Calculated properties

HfO2 (monoclinic, (010) orientation) between TiN(001) electrode layers, Hf atom (bonded to 5 O at 1.99 to 2.21 Å and 1 N at 2.17 Å; bonded to the added O; 2.2 Å into the monoclinic HfO2(010) from the electrode's outer plane) at interstitial O (2.1 Å into the monoclinic HfO2(010) from the electrode's outer plane) in a stack
functional: PBEsol ΔSCF on r²SCAN geometries
remark: atoms' shifts narrowly missed their lab check; one small model of the interface; the stack has a lower, rebuilt form; includes a wider rearrangement of the stack; atoms move off their sites; a final state screened by an electron from the metal, up to 1 eV under the poorly screened one; the oxide's binding energies are probably too high
Hf 4f core-level shift relative to the free HfF4 molecule (solid BE from EF, molecular BE from E_vac): -8.84 eV